DFT results

Within r2SCAN + Landauer transport, the CsCl-type IrAl(110) / 7.9 O atoms per nm² / CsCl-type IrAl(110) junction (listed from the bottom up, close-packed rows parallel) (remark: this method missed its lab check on sharp joins of pure metals; an idealized interface; a lower structure may exist) is found to have a specific resistance of 11.1 fΩ m², an average electron reflection coefficient of 77.3 % and a Landauer conductance per unit cross-sectional area of 0.06988 ×10¹⁵ S/m².

H transfer from adsorbed Hacac to the Ru(0001) surface to form adsorbed acetylacetonate (Hacac: acetylacetone (enol), acac: acetylacetonate) was studied in harmonic transition-state theory on RPBE//rev-vdW-DF2, where its log₁₀(k_−1/s⁻¹), reverse step, per site with θ = 1 for each reacting adsorbate, T = 300 °C equals 3.7 and its log10 of the reactive sticking coefficient at 300 °C equals -12.4.